Compound & Symmetry & Case & Functional & Remark & Result \\
\hline
Mg2PdGa8 & #65 & In-for-Ga substitution (site 1 of 3), on 1 of 24 sublattice sites & GGA-PBEsol & - & electronic density of states near the Fermi level (within about 0.4 eV) 0.363 states/eV per atom \\
Pu2RuOsB8 & Amm2 & - & DFT-LDA & not the ground state & calculated band gap 0.00 eV \\
Mo2Ir3B5 & #44 & - & vdW-DF & - & electronic density of states near the Fermi level (within about 0.4 eV) 0.367 states/eV per atom \\
InGa2TeSe2 & #8 & 2D sheet, 2-layer slab & HSE06+D3(BJ) & doubtful & electron affinity χ 3.73 eV \\
CuAg5As2S8 & #5 & - & PET-MAD-S 1.6 (machine-learned potential) & - & speed of sound (shear waves, polycrystal) 1.652 km s⁻¹; Debye temperature derived from elastic moduli 198.9 K \\
Pt5Ag4 & #139 & (110)-oriented surface, 12.0 Å thick & HSE & - & workfunction 4.84 eV \\
W3Mo2S6Se4 & Cm & sheet, 2 layers & r2SCAN+D3(BJ) & - & calculated band gap 1.37 eV \\
CsSbF4 (cesium tetrafluoroantimonate(III)) & #5 & (100)-oriented surface, 11.3 Å thick & r²SCAN & - & electron affinity χ 2.19 eV \\
TaNbC2 & P-6m2 & Mn substituting for Nb, 1 in 8 & HSE & - & electronic density of states near the Fermi level (within about 0.4 eV) 0.255 states/eV per atom; spin polarisation of the electronic states near the Fermi level -4.32 %; total magnetic moment per cell 4.913 Bohr magnetons; maximum local spin moment 3.905 Bohr magnetons \\
ordered Hf0.5Ti0.5Te2 & #74 & (110)-oriented surface, 11.0 Å thick & WC & doubtful: it includes the strain energy of another functional's geometry & surface energy σ 0.44 J/m² \\
Zr5N5O2 & C2/m & neutral N vacancy (4-fold site), 36-atom cell, from the pure elements & MACE-MPA-0 (machine-learned potential) & - & ΔEf 3.26 eV \\
Ir7In & #225 & - & r²SCAN & - & length of lattice vector a 7.784 Å \\